Computed values

According to r²SCAN, YRh4GaSn2 (R-3m, rhombohedral) has a mean Bader charge on yttrium atoms of 1.72 e, a mean Bader charge on rhodium atoms of -0.82 e, a mean Bader charge on gallium atoms of 0.65 e and a mean Bader charge on tin atoms of 0.45 e.